crystal	space group	system	method	result
(001)-oriented CaKP surface	P4/nmm, #129	-	r2SCAN meta-GGA	γ_surf 0.27 J/m^2
V₃NbO₈	Cm, #8	-	r2SCAN meta-GGA	D_calc 4.28 g/cm3; E_coh per atom 6.30 eV/atom
TiFeSbO₆	P4₂nm, #102	-	r2SCAN+U	incompressibility 215 GPa
CaIF	P4/nmm, #129	-	HSE06 hybrid DFT	computed energy band gap 5.27 eV
(110)-oriented Mo₃ZrB₂C₂ surface	Amm2, #38	-	r2SCAN meta-GGA	work function Φ 4.08 eV
stannite-type GaZn₂CuS₄	-	-	r2SCAN meta-GGA	D_calc 4.27 g/cm3; energy above the lowest-energy combination of other phases 3 meV per atom
TlNaS₃	Cm, #8	-	HSE06 hybrid DFT	computed energy band gap 1.94 eV
InNiO₃	Pnma, #62	-	HSE06 hybrid DFT	highest magnetic moment on any atom 0.94 μB; saturation magnetic polarisation Js 0.00 T; ferromagnetic stabilization energy relative to the lowest competing magnetic order -4 meV per magnetic atom
ZrNb2C2	R-3m	-	DFT (PBEsol)	incompressibility 228 GPa
AlAsO₄ (aluminum arsenate)	I4̄, #82	-	r2SCAN+rVV10	total magnetic moment per atom 0.00 Bohr magnetons per atom
CaAsP2	P-1	(010) surface	r2SCAN meta-GGA	work function Φ 3.19 eV
(100)-oriented delta′-strontium metasilicate surface	P2₁/c, #14	-	r2SCAN meta-GGA	γ_surf 0.85 J/m^2
Pt₂CsS₃	R3̄m, #166	-	r2SCAN meta-GGA	total magnetic moment per atom 0.00 Bohr magnetons per atom
PtCd₂O₄	Pbam, #55	-	HSE06 hybrid DFT	computed energy band gap 2.05 eV
Th2Zn17-type Al₂Fe₁₅Sm₂	-	-	r2SCAN, quasi-harmonic to first order	direction-averaged linear expansion coefficient αL(300 K) computed with the r2SCAN functional 11.6 ppm/K; r²SCAN mean coefficient of linear thermal expansion (CLTE) between 300 and 1000 K 12.4 ppm/K; r2SCAN-calculated mean Grüneisen constant at room temperature 1.50; constant-volume thermal pressure coefficient at room temperature from the r2SCAN functional 4.11 MPa/K
Ca3Ni2Ge3	Cmcm	-	r2SCAN meta-GGA	D_calc 4.78 g/cm3; energy above the lowest-energy combination of other phases 35 meV per atom; E_coh per atom 3.99 eV/atom; N(EF) 0.63 per eV per atom